{"compound": "Pb2GeSi", "space_group": "R3m", "system": "on the lattice of Sn2GeSi", "method": "r2SCAN meta-GGA", "near-Fermi-level density of states (DOS, window half-width ≈ 0.2 eV) [states/eV per atom]": 0.176}
{"compound": "rhombohedral V2Ta3Nb2C7", "space_group": "R3m, rhombohedral", "method": "DFT (PBEsol)", "average volume per atom [A^3/atom]": 10}
{"compound": "ZrS2", "system": "2D slab", "method": "rev-vdW-DF2", "VBM depth below vacuum [eV]": 6.8}
{"compound": "trigonal TlNiAlF6", "space_group": "P312, trigonal", "method": "CHGNet 0.3.0 (machine-learned potential)", "compression modulus [GPa]": 37}